PBE gives KSn₂AsBr₂(11-20) (P-6m2) (8.3 Å thick) (remark: doubtful: it includes the strain energy of another functional's geometry) a specific surface energy of 0.18 J/m².